Relaxed structures from a DFT study of O on N's site next to Zr on Al's site in AlN (P63mc)

They can include metastable forms, forms that only their symmetry keeps from distorting, and reference structures, such as a clean host or a free molecule. Many lattices were held, and may come from another functional. Learned potentials proposed many of the starting structures, and made any amorphous part.

A supercell with the defect (79 Al, 79 N, 1 O and 1 Zr atoms, charge -1, net moment 1 μB), relaxed in HSE06:
160
Lattice="-12.4285 0 0 6.2142 -5.3817 9.9579 -1.5536 13.4542 0" pbc="T T T"
Al -12.433 1.784 0.003
Al -9.316 1.779 0.012
Al -4.646 4.494 0.012
Al -1.516 4.535 0.028
Al -6.198 7.174 0.004
Al -10.905 9.811 0.032
Al -12.433 12.543 0.01
N -10.868 4.282 1.826
N -9.148 7.267 1.831
N -10.878 -0.906 1.911
N -7.757 -0.904 1.902
N -4.653 -0.892 1.891
N -1.565 -0.905 1.896
N -9.305 1.757 1.908
N -6.207 1.793 1.9
N -3.108 1.79 1.897
N -0.017 1.754 1.902
N -7.767 4.484 1.9
N -4.656 4.487 1.914
N -1.553 4.487 1.944
N -6.182 7.176 1.901
N -3.108 7.175 1.903
N -10.879 9.866 1.947
N -7.743 9.895 1.895
N -4.65 9.864 1.902
N -1.557 9.878 1.905
Zr -11.031 6.365 2.161
Al -10.875 0.888 2.491
Al -7.753 0.886 2.487
Al -4.657 0.895 2.482
Al -1.567 0.881 2.489
Al -0.011 3.535 2.498
Al -9.306 3.55 2.492
Al -6.213 3.587 2.487
Al -3.113 3.573 2.503
Al -7.73 6.283 2.496
Al -4.66 6.282 2.501
Al -9.283 9.005 2.498
Al -6.207 8.97 2.483
Al -3.1 8.967 2.506
Al -10.866 11.674 2.505
Al -7.753 11.671 2.486
Al -4.664 11.655 2.486
Al -1.567 11.673 2.497
Al -1.66 6.249 2.621
Al -0.029 9.089 2.628
O -0.298 7.355 2.922
N -9.307 -1.758 4.4
N -6.21 -1.793 4.387
N -3.108 -1.797 4.389
N -0.016 -1.765 4.397
N -7.76 0.907 4.387
N -4.662 0.887 4.383
N -1.56 0.898 4.39
N 1.552 0.897 4.389
N -9.329 3.587 4.384
N -6.223 3.591 4.386
N -3.13 3.561 4.397
N -0.012 3.578 4.397
N -7.777 6.286 4.391
N -4.694 6.284 4.398
N 1.54 6.283 4.449
N -9.321 8.985 4.4
N -6.216 8.969 4.389
N -3.103 8.967 4.411
N -1.693 6.197 4.53
N 0.003 9.136 4.537
Al -0.063 7.214 4.861
Al -7.757 -0.882 4.976
Al -4.661 -0.904 4.975
Al -1.563 -0.888 4.982
Al 1.555 -0.893 4.989
Al -9.324 1.799 4.97
Al -6.208 1.797 4.972
Al -3.116 1.783 4.979
Al 0.001 1.789 4.982
Al -1.58 4.44 5.027
Al -7.783 4.49 4.968
Al -4.668 4.488 4.975
Al 1.542 4.504 4.975
Al -9.351 7.174 4.976
Al -6.235 7.176 4.991
Al -3.162 7.171 5.043
Al -7.764 9.866 4.982
Al -4.664 9.862 4.982
Al -1.579 9.914 5.042
Al 1.581 9.918 5.036
N -6.21 -3.593 6.879
N -3.114 -3.595 6.88
N -0.029 -3.567 6.929
N 3.13 -3.563 6.928
N -7.761 -0.893 6.865
N -4.659 -0.912 6.869
N -1.554 -0.896 6.878
N 1.559 -0.897 6.892
N -6.197 1.788 6.867
N -3.099 1.794 6.873
N 0.008 1.787 6.878
N 3.105 1.8 6.861
N -7.781 4.488 6.861
N -4.663 4.488 6.866
N -1.554 4.459 6.915
N 1.546 4.476 6.885
N -9.322 7.183 6.887
N -6.224 7.171 6.893
N -3.143 7.183 6.931
N -0.025 7.193 6.85
Al -7.767 0.903 7.441
Al -6.222 3.593 7.44
Al -1.556 6.282 7.443
Al 1.527 6.29 7.423
Al -0.002 8.975 7.444
Al -6.222 -1.799 7.457
Al -3.101 -1.802 7.462
Al 0 -1.779 7.492
Al 3.123 -1.773 7.5
Al -4.64 0.881 7.46
Al -1.545 0.897 7.463
Al 1.564 0.901 7.472
Al -3.119 3.591 7.469
Al 0.004 3.58 7.48
Al 3.102 3.591 7.464
Al -7.781 6.275 7.471
Al -4.68 6.264 7.502
Al -6.217 8.965 7.477
Al -3.12 8.971 7.5
Al 3.113 8.968 7.482
N -6.233 -1.815 9.346
N -4.563 0.837 9.339
N 4.643 0.905 9.306
N -6.234 3.602 9.309
N 1.546 6.278 9.349
N -4.66 -4.494 9.379
N -1.552 -4.495 9.391
N 1.559 -4.476 9.362
N 4.662 -4.492 9.378
N -3.081 -1.825 9.351
N 0.012 -1.785 9.387
N 3.13 -1.772 9.399
N -1.518 0.892 9.351
N 1.567 0.901 9.371
N -3.111 3.611 9.355
N 0.004 3.584 9.38
N 3.106 3.589 9.369
N -7.775 6.274 9.374
N -4.671 6.251 9.401
N -1.551 6.282 9.359
Al 3.112 -3.579 9.95
Al -4.663 -0.962 9.908
Al -6.178 1.772 9.929
Al -3.057 1.826 9.912
Al -1.551 4.493 9.948
Al 0 7.18 9.939
Al 3.097 7.167 9.948
Al 0.006 -3.589 9.953
Al -1.553 -0.895 9.955
Al 3.129 1.794 9.951
Al 1.557 4.488 9.952
Al 4.668 4.473 9.952
Al -3.109 7.157 9.956
